1. tetragonal Ga3AgBa in I4mm, no. 107: optB88-vdW density of states within about 0.2 eV of the Fermi energy 0.438 states/eV per atom
2. Rh2CuGa in Fm-3m: HSE06 (remark: doubtful: it includes the strain energy of another functional's geometry) E_form -0.52 eV per atom
3. tetragonal In4N2PAs in P-42m, no. 111: HSE06 calculated band gap 0.00 eV
4. Cu2InGaTe2Se2 in P1: HSE06 mass per unit volume 5.740 g/cm^3, mean nearest-neighbour distance 2.508 Å, a 5.946 Å, lattice parameter b 5.948 Å, c-axis length 7.234 Å, ⟨d_NN⟩ (Ga site, 4-fold coordination) 2.544 Å